Computed values

Task: estimate the r2SCAN meta-GGA result for rutile ruthenia.
Answer: shear modulus G 109.1 GPa and Young's modulus of elasticity 288 GPa

Q: What does r2SCAN meta-GGA give for BaW2O7 [P21/c]?
A: The volume is 14.4 Å3/atom.